Calculated properties

At the rev-vdW-DF2//r²SCAN+rVV10 level, the reaction Cl* → Cl(g) (desorption of a radical) at a surface In atom on otherwise H-covered InN(0001)-(2×2) N-adatom surface (1.30 nm² slab cell) (remark: not checked against measurements) shows a desorption energy (E_des) of 3.77 eV.

At the r²SCAN+rVV10 level, the reaction CH3* → CH3(g) (desorption of a radical) at a surface Si atom on otherwise H-covered 3C-SiC(001)-2×1 (a neighbouring Si bears H, 1.52 nm² cell) (remark: not checked against measurements) shows a desorption energy (E_des) of 3.41 eV.